First-principles data

According to TASK, an O vacancy with 2 N in place of 2 O beside it near the interface of amorphous SiO$_2$ on amorphous InGaZnO$_4$ (2.2 Å into the amorphous InGaZnO4 from interface 1) (remark: one site in one model; shallow levels aren't counted) has a most stable defect charge state with the Fermi energy at the amorphous InGaZnO$_4$ valence-band edge of 2 e and an equilibrium charge state at E$_F$ = E$_C$ in a-InGaZnO$_4$ of 0.00 e.
According to HISS, Si replacing Ga near the interface of an amorphous Al$_2$O$_3$ layer on amorphous InGaZnO$_4$ (0.3 Å into the amorphous InGaZnO4 from interface 2, at a site bonded to 5 O) (remark: one site in one model; shallow levels aren't counted) has a most stable defect charge state with the Fermi energy at the amorphous InGaZnO$_4$ valence-band edge of 3 e and an equilibrium charge state at E$_F$ = E$_C$ in a-InGaZnO$_4$ of 1 e.